Computed values

GaTlLi2O4 in I-42m / r2SCAN shifted to the HSE06 gap / n_o(589 nm): 2.11 / refractive index n_c at 589 nm: 2.09